At the a mean-field microkinetic model on RPBE//rev-vdW-DF2 (worse than guessing on published processes) level, thermal ALD of Ru on Ru(10-15) from Ru(dmbd)(CO)3, then N2H4 (doses: 10 Pa for 2 s then 100 Pa for 10 s, with 5 s purges, dmbd: 2,3-dimethylbutadiene) (remark: this model missed its lab check; every site acts as a step edge in the model; the model has no sink for the precursor's carbon, so any that stays limits growth; near this end, growth that counts as self-limited may still rise with the dose) shows a minimum ALD-window substrate temperature (50–400 °C scanned) of 350 °C.